Simulation summary

We ran PBEsol on Nb3 cluster on Cu(100) (unreacted with the surface) (remark: the same calculation in r2SCAN+rVV10 missed its lab check) and found that its energy change on going from the flat-lying to the heaped or upright form is 2.00 eV.
We ran PBEsol on Bi4 cluster on Al(111) (unreacted with the surface) (remark: the same calculation in r2SCAN+rVV10 missed its lab check) and found that its energy change on going from the flat-lying to the heaped or upright form is 0.66 eV.
When a 4-atom iron cluster on the bare (0001) face of β-Si3N4 (unreacted with the surface) is calculated with PBEsol (remark: the same calculation in r2SCAN+rVV10 missed its lab check; an atom lies within the surface; the surface is metastable, as it has a lower form), the energy change on going from the flat-lying to the heaped or upright form is -0.44 eV.
We ran r2SCAN+rVV10 on Co6 cluster adsorbed on the clean (001) surface of monoclinic WO3 (unreacted with the surface) (remark: this method missed its lab check; may include a change of the surface itself; an atom lies within the surface; the flat form isn't level) and found that its energy change on going from the flat-lying to the heaped or upright form is -0.11 eV.
We ran PBEsol on Zn_2 on hydroxylated m-HfO2(-111) (2.3 terminal and 2.3 bridging OH groups per nm²) (unreacted with the surface) (remark: the same calculation in r2SCAN+rVV10 missed its lab check; the heaped form may be barely stable, or a saddle) and found that its energy change on going from the flat-lying to the heaped or upright form is 0.30 eV.
When a 2-atom Mg cluster on monolayer 1T-HfS2 (unreacted with the surface) is calculated with r2SCAN+rVV10 (remark: this method missed its lab check; the program warned about an electronic state), the energy change on going from the flat-lying to the heaped or upright form is 0.44 eV.
When Sb_2/ML-MoTe2 (ML = monolayer) (unreacted with the surface) is calculated with HSE06+D3(BJ)//r2SCAN+rVV10 (remark: the same calculation in r2SCAN+rVV10 missed its lab check), the energy change on going from the flat-lying to the heaped or upright form is 0.18 eV.
We ran HSE06+D3(BJ)//r2SCAN+rVV10 on a 4-atom Re cluster on bare GaAs(110) (unreacted with the surface) (remark: the same calculation in r2SCAN+rVV10 missed its lab check; may include a change of the surface itself; an atom lies within the surface; rests on an intact structure that is metastable against reacting with the surface; the flat form isn't level) and found that its energy change on going from the flat-lying to the heaped or upright form is 1.10 eV.
We ran r2SCAN+rVV10 on Sn_2/H:Si(100)-(2×1), each dimer atom singly H-capped (unreacted with the surface) (remark: this method missed its lab check; rests on an intact structure that is metastable against reacting with the surface; the flat form isn't level) and found that its energy change on going from the flat-lying to the heaped or upright form is 0.71 eV.
We ran rev-vdW-DF2 on a 4-atom Re cluster on bare GaN(10-10) (unreacted with the surface) (remark: the same calculation in r2SCAN+rVV10 missed its lab check) and found that its energy change on going from the flat-lying to the heaped or upright form is 0.36 eV.
When a supported Re cluster (2 atoms) on clean TiO2(110) in the rutile structure (unreacted with the surface) is calculated with r2SCAN+rVV10 (remark: this method missed its lab check; the heaped form may be barely stable, or a saddle; depends on the slab's thickness), the energy change on going from the flat-lying to the heaped or upright form is 1.65 eV.
We ran RPBE on Fe_3/O-TiN(111) (full O layer on the next N sites) (unreacted with the surface) (remark: the same calculation in r2SCAN+rVV10 missed its lab check; rests on an intact structure that is metastable against reacting with the surface; an idealized termination) and found that its energy change on going from the flat-lying to the heaped or upright form is 0.04 eV.
When a 3-atom Nb cluster on hydroxylated α-Al2O3(0001), with 15.3 bridging OH per nm² (unreacted with the surface) is calculated with r2SCAN+rVV10 (remark: this method missed its lab check; may include a change of the surface itself; rests on an intact structure that is metastable against reacting with the surface), the energy change on going from the flat-lying to the heaped or upright form is -0.01 eV.
When a 4-atom Ru cluster on α-cristobalite SiO2(101) at 4.9 Cl nm⁻² (unreacted with the surface) is calculated with rev-vdW-DF2 (remark: the same calculation in r2SCAN+rVV10 missed its lab check; may include a change of the surface itself; rests on an intact structure that is metastable against reacting with the surface; the flat form may be barely stable, or a saddle; the flat form isn't level), the energy change on going from the flat-lying to the heaped or upright form is -0.03 eV.
We ran r2SCAN+rVV10 on a cluster of 5 Sn atoms on the bare ZrN(100) surface (unreacted with the surface) (remark: this method missed its lab check) and found that its energy change on going from the flat-lying to the heaped or upright form is 0.59 eV.
We ran r2SCAN+rVV10 on Mg_4 adsorbed on pristine CoSi2(111) with an outermost Si-Co-Si trilayer (unreacted with the surface) (remark: this method missed its lab check) and found that its energy change on going from the flat-lying to the heaped or upright form is 1.79 eV.